ZnO in P6$_3$mc, hexagonal, wurtzite phase, under uniaxial tensile stress in the [2-1-13] direction / DFT (r2SCAN) / bond distance r_Zn–O (bond with the largest elongation, ε$_{tensile}$ = 20.3%) 2.079 Å / bond distance r_Zn–O (bond with the largest elongation, ε$_{tensile}$ = 20.6%) 2.075 Å